Simulation summary

Q: What does PBEsol give for aluminum hydride (space group R-3c) (at a pressure of 10 GPa)?
A: The lowest zone-center optical phonon frequency (negative if imaginary) is 288.0 cm^-1, the mean high-frequency relative permittivity is 5.745, the long-wavelength index of refraction (isotropic average) is 2.397 and the double refraction (n_e − n_o) is -0.015.

Q: What does SOGGA give for Fe₁₂NiPd₃ (space group Pm-3m)?
A: The mean atomic volume is 12.0 Å³ per atom.

Task: estimate the PBEsol result for Mg2CuAlTe4 (space group I-42m).
Answer: formation energy per atom -0.53 eV/atom

Task: estimate the PET-OMat-S (machine-learned potential) result for Gd₂InO₂ (space group I4/mmm).
Answer: C44 17.76 GPa, ν_H 0.240, polycrystalline longitudinal elastic wave velocity v_l 3.340 km s⁻¹, shear sound speed (polycrystalline) 1.953 km s⁻¹ and Θ_D (elastic) 231.1 K

Q: What does r2SCAN give for FeIr₃ (space group Pm-3m) (at the lattice parameters of UIr₃)?
A: The nearest-neighbor distance averaged over all atoms is 2.846 Å and the mean Fe-site bond distance (CN = 12) is 2.846 Å.

Task: estimate the HSE06 result for cubic SrVO₃ (space group Pm-3m) (+4.5% shear deformation between [110] and [001]).
Answer: magnetization M 0.20 Bohr magnetons per atom

Task: estimate the HSE06 result for CmPd₃ (space group Pm-3m) (under uniaxial strain of +3% in the [110] direction, other dimensions fixed).
Answer: N(E) within ~0.4 eV of E_F 0.232 states/eV per atom and maximum site-projected spin moment 6.809 μB

Task: estimate the HSE06 result for hexagonal InGaO3 (space group P63/mmc) (+2.25% shear strain between [1-100] and [0001]).
Answer: nearest-neighbor distance averaged over all atoms 1.987 Å, distance from oxygen to the closest atom in its first coordination shell 1.917 Å and d_max from O to its first coordination shell 2.201 Å

Task: estimate the HSE06 result for Y₄SbTe₃S (space group Cm) (at the lattice parameters of Sc₄SbTe₃S).
Answer: N(E) within ~0.2 eV of E_F 0.195 states/eV per atom

Q: What does PBEsol give for NaLi₅S₆ (space group R32)?
A: The formation energy per atom is -0.90 eV/atom.

Task: estimate the PBEsol result for Ge₅Se₃Te₂ (space group C2/m) (at a pressure of 1.5 GPa).
Answer: mean atomic volume 22.6 Å³ per atom

Task: estimate the PET-OMat-S (machine-learned potential) result for Ga₇AlN₄P₄ (space group P3m1).
Answer: B_0 98 GPa

Task: estimate the PBEsol result for LaAuZnAs₂ (space group P3m1) (remark: without LO-TO splitting).
Answer: top zone-centre optical mode 193 cm^-1

Task: estimate the LAK result for CdHgSeTe (space group Pmm2) (biaxial ε_∥ = +1%, (010) plane).
Answer: E(ε) − E(0) 1.373 meV atom⁻¹ and average in-plane stress (tensile positive) 0.664 GPa

Q: What does r2SCAN give for NiMoF₆ (space group R-3) (uniaxial strain ε = +1.2% along [0001])?
A: The maximum site-projected spin moment is 1.733 μB, the E(ε) − E(0) is 0.361 meV atom⁻¹ and the uniaxial tensile stress (negative in compression) is 0.808 GPa.

Q: What does PBEsol give for Co₆PdGe₄ (space group P3m1)?
A: The N(E) within ~0.4 eV of E_F is 1.059 states/eV per atom, the degree of spin polarisation around E_F is -34.18 %, the Hill-averaged shear modulus G_H is 45.91 GPa, the Young's modulus (Voigt–Reuss–Hill average) is 126.7 GPa, the C11 is 281.5 GPa and the C12 is 183.1 GPa.